Simulation summary

H interstitial near the Al2O3/GaN(0001) interface, Ga-face (0001) GaN against a-Al2O3, interface 1, 3.7 Å into the amorphous side, neighbours 1 O (charge +1) or 1 Al (charge -1)
functional: HSE06
remark: one site in one model; a metastable level; this method missed its lab check
vertical transition level relative to the valence band maximum of GaN, q = 0 → -1: 3.59 eV
lattice relaxation energy following the vertical 0 → -1 transition: 2.57 eV
ΔQ between the relaxed geometries of charge states 0 and -1: 3.6 amu^½ Å